Crystal & Symmetry & System & Theory & Remark & Result \\
\hline
ZrCu5 & P6/mmm & - & OFR2 & - & density of states within about 0.4 eV of the Fermi level 0.702 states/eV per atom \\
ZrPd2Si2 & I4/mmm & Ge substituting for Si, 1 in 10 & HSE06 & - & substitution energy 0.5 eV \\
Zr2PdAl3 & R-3m, #166 & point defect Nb_Zr, 1/8 substitution & r²SCAN+SOC & - & density of states within about 0.4 eV of the Fermi level 0.781 states/eV per atom \\
La2AgSi3 & Fmmm, #69 & point defect Ag_Si^{0} (site 2 of 2), 24 atoms per supercell & HSE06 & - & density of states within about 0.4 eV of the Fermi level 0.380 states/eV per atom \\
In5Ga3Sb8 & P1 & Sn substituting for Ga (site 3 of 3), 1 in 6 & r2SCAN & - & lattice constant a 4.571 Å; lattice constant b 7.875 Å; lattice constant c 15.79 Å; mean distance from the doped site to its 4 nearest neighbours 2.886 Å; change in volume per atom 2.032 % \\
MnNi2 & I41/amd & (001) surface, 5.4 Å film & LDA & doubtful & spin polarisation near the Fermi level 29.73 % \\
Cd3Hg2STe4 & P1 & (010) surface, 4.5 Å film & PBEsol & - & surface energy 0.2 J/m² \\
YSc5N6 & P4/mmm, #123 & point defect v_Sc^{0} (site 2 of 3), 48-atom cell, chemical potentials of the pure elements & r²SCAN+D3(BJ)-ATM & - & formation energy 10.3 eV \\
Hf3P & Cmcm, #63 & (010) facet, 5.1 Å slab & HSE06 & - & calculated band gap 0.0 eV \\
Sr4RuFeO8 & Cmmm, #65 & point defect v_O^{0} (next to 1 Fe), 28-atom cell, chemical potentials of the pure elements & OFR2 & doubtful: it includes the strain energy of another functional's geometry & formation energy 3.1 eV \\
In3Ga2AlAs6 & Pmm2, #25 & point defect Al_Ga^{0}, 24-atom cell, chemical potentials of the pure elements & SCAN+rVV10 & doubtful: it includes the strain energy of another functional's geometry & formation energy -0.5 eV \\
K2NaIrH6 & Fm-3m, #225 & point defect Cd_Ir, 1/4 substitution & PET-OMat-S+D3(BJ) (machine-learned potential) & - & substitution energy 2.9 eV \\
LaIrAl3 & I4mm, #107 & (100) facet, 6.4 Å slab & BLYP & - & calculated band gap 0.0 eV \\
Ti3Ir2Pt & - & (101) film, about 11 Å thick ({301} on the underlying tetragonal axes), with Rh for the outermost Ir & vdW-DF2 & - & density of states within about 0.2 eV of the Fermi level 1.022 states/eV per atom \\
full-Heusler TiNi2Sn & - & point defect Sb_Sn, 1/8 substitution & TM & - & density of states within about 0.4 eV of the Fermi level 0.615 states/eV per atom \\
CoPt3Cu3 & R3m, #160 & (11-20) facet, 6.6 Å slab & LDA & - & calculated band gap 0.0 eV \\
LaCoBC & Cc & - & HSE06 & - & calculated band gap 0.0 eV \\
Bi3AsS3 & P2_1/m, #11 & - & r2SCAN & - & lattice constant a 8.308 Å; lattice constant b 4.132 Å; lattice constant c 11.63 Å \\
Cr9Co2Ir & Immm, #71 & - & PBEsol & - & density of states within about 0.4 eV of the Fermi level 1.168 states/eV per atom; spin polarisation near the Fermi level -0.21 %; largest spin moment on one atom 1.129 μB; energy of mixing from Cr3Ir and Cr3Co in the Immm structure 0.682 meV/atom \\
ScHfZr2N & P2/m, #10 & - & r2SCAN & - & density of states within about 0.4 eV of the Fermi level 0.846 states/eV per atom \\
RuTlF6 & R-3 & Ir substituting for Ru, 1 in 4 & LC-ωPBE & - & net spin moment of the cell 11 μB; largest spin moment on one atom 1.951 μB \\
ScTlGeCl6 & P312, #149 & - & vdW-DF3-opt2 & doubtful & electron effective mass 3.36 electron masses \\
TaNb3Mo4 & Pmmm, #47 & point defect v_Nb^{0} (site 1 of 2), 32-atom cell, chemical potentials of the pure elements & SG4 & doubtful: it includes the strain energy of another functional's geometry & formation energy 5.1 eV \\
RbLuO2 & P63/mmc & (11-20) surface, 5.1 Å film & HSE06 & - & calculated smallest direct gap 2.502 eV \\